DFT results

Si(111) with one Br on each top Si atom, etch step (*Si)2SiBr2 + HBr(g) → (*Si)SiBr3 + *SiH (HBr breaking the Si-Si back bond; once the site has reacted with 1 HBr), 1.15 nm² cell by HSE06-D3(BJ)//r2SCAN+rVV10 (remark: r2SCAN+rVV10 missed its lab check on barriers; a barrierless path may exist; a higher saddle may lie on the way; includes the strain of a crowded layer; other bonds change too; the saddle covers only a later part of the step; the saddle covers only part of the step) → transition-state energy relative to the final state, ETS − EFS 1.99 eV